First-principles data

| Crystal | Case | Functional | Remark | Result |
|---|---|---|---|---|
| α-cristobalite SiO2(101) surface with 4.9 single silanol groups per nm² | N atom (in C2H8NSi; bonded to 2 C and Si; accepting an H bond from O) of the adsorbed product of the step O-SiH(NMe2)2* → O-SiH2(NMe2)* + MeN=CH2 (earlier: SiH(NMe2)3 binds at O-H and loses NMe2 as HNMe2), 0.61 nm⁻² coverage | HSE06 ΔSCF on r²SCAN+rVV10 geometries | not checked against measurements; the product may have lower forms | core-level N 1s binding-energy shift (relative to N bonded to 2 C and Si in gaseous SiH(NMe2)3) 1.07 eV |
| bare Cu(111) surface | N atom (bonded to N and C, and to Cu of the surface) of intact adsorbed benzotriazole, 1.14 nm⁻² coverage | PBEsol ΔSCF on r²SCAN+rVV10 geometries | not checked against measurements | core-level N 1s binding-energy shift (relative to N bonded to N and C in gaseous benzotriazole, after adding the adsorbate-free surface's work function) -0.78 eV |
| clean RuAl(110) | N atom (bonded to 3 C and Al) of intact adsorbed AlH3(NMe3), 1.00 nm⁻² coverage | PBEsol ΔSCF on r²SCAN+rVV10 geometries | not checked against measurements; partly dissociated, with a bond stretched by over 18%; the hole is probably overscreened in this small cell | core-level N 1s binding-energy shift (relative to N bonded to 3 C and Al in gaseous AlH3(NMe3), after adding the adsorbate-free surface's work function) -0.78 eV |
| pristine β-Si3N4(0001) | N atom (in C9H24HfN3; bonded to 2 C and Hf, and to Si of the surface; N-C 1.45 to 1.49 Å, N-Hf 2.28 Å, N-surface Si 1.81 Å) of the adsorbed product of the step Hf(NEtMe)4 → Hf(NEtMe)3* + NEtMe*, 0.67 nm⁻² coverage | HSE06 ΔSCF on r²SCAN+rVV10 geometries | not checked against measurements; the surface is metastable, as it has a lower form; the product may have lower forms | core-level N 1s binding-energy shift (relative to N bonded to 2 C and Hf in gaseous Hf(NEtMe)4) 2.78 eV |